Within r2SCAN, Ca4F10Na (C2/m) is found to have a depth of the opposite-spin valence-band top below the VBM of 0.06 eV.